Simulation summary

crystal  space group  theory  result
CsCeScS5  No. 63  r2SCAN+rVV10  mean Bader atomic volume of cesium 35.0 Å^3; mean Bader atomic volume of cerium 17.5 Å^3; mean Bader atomic volume of scandium 10.2 Å^3; mean Bader atomic volume of sulfur 28.7 Å^3
CrRuRh6  No. 123  r²SCAN  net spin moment 0.00 μB per atom
Rb4Y3PuSe8  No. 166  r2SCAN+rVV10  closest Y–Se contact distance 2.89 Å; closest Pu–Se contact distance 2.93 Å; closest Rb–Se contact distance 3.38 Å
BaMg2Ag3  No. 63  r²SCAN  imaginary part of the dielectric constant due to interband transitions at 0.5 eV 88; imaginary part of the dielectric constant due to interband transitions at 0.75 eV 66; imaginary part of the dielectric constant due to interband transitions at 1 eV 40; imaginary part of the dielectric constant due to interband transitions at 1.25 eV 34; imaginary part of the dielectric constant due to interband transitions at 1.5 eV 21; imaginary part of the dielectric constant due to interband transitions at 2 eV 10
CaFe2O4 (calcium ferrite)  No. 63  r2SCAN+U  atomic volume 10.7 Å³ per atom
Co2Ni8Ir  No. 12  r²SCAN  closest Co–Ni contact distance 2.44 Å; d_NN(Ni–Ni) 2.45 Å; closest Ni–Ir contact distance 2.50 Å
GdGePO  No. 166  r2SCAN+rVV10 shifted to the HSE06 gap  long-wavelength index of refraction 3.30; electronic contribution to the dielectric constant 10.9; real part of the complex refractive index at 589 nm 3.69; static electronic birefringence 0.060; birefringence at a wavelength of 589 nm 0.593; absorption threshold for vertical transitions at α = 1 μm⁻¹ 1.46 eV
MgIrIn  No. 47  r²SCAN  imaginary part of the dielectric constant due to interband transitions at 0.5 eV 2.5; imaginary part of the dielectric constant due to interband transitions at 0.75 eV 0.85; imaginary part of the dielectric constant due to interband transitions at 1 eV 1.2; imaginary part of the dielectric constant due to interband transitions at 1.25 eV 2.5; imaginary part of the dielectric constant due to interband transitions at 1.5 eV 3.3; imaginary part of the dielectric constant due to interband transitions at 2 eV 4.4
Ni6(P3O10)(P2O7)2  No. 11  HSE  calculated E_g (one spin channel) 6.50 eV
Sr2MgIr2  No. 15  r²SCAN  heat of formation -0.28 eV per atom
Bi2Se3 (bismuth selenide)  No. 12  r2SCAN+rVV10  hole DOS effective mass 1.5 m_e; effective density of states for holes at T = 300 K 4.5e+19 cm⁻³; ΔE(VB1–VB2) 0.15 eV
Tl2GeIBrCl2  I4mm  r2SCAN+rVV10  I quadrupolar coupling magnitude 237 MHz; I NQR frequency ν_NQR (highest line) 71.2 MHz; EFG V_zz (Br) 19.3 ×10²¹ V/m²; η_Q(Br) 0.00; Br quadrupolar coupling magnitude 144 MHz; Br NQR frequency ν_NQR (highest line) 72.0 MHz
TiSnO4  Cmmm  r²SCAN  bulk modulus 221 GPa
Li15Si4  No. 220  HSE  calculated band gap 0.00 eV
CeAc2NiO6  C2/m  r2SCAN+U  EFG V_zz (Ni) 3.27 ×10²¹ V/m²; η_Q(Ni) 0.01; Ni quadrupolar coupling magnitude 12.8 MHz; Ni NQR frequency ν_NQR (highest line) 6.41 MHz; EFG V_zz (Ac) -27.7 ×10²¹ V/m²; η_Q(Ac) 0.98
C12H11CdCl2N5O3  No. 2  r2SCAN+rVV10  average electron effective mass 24.00 m_e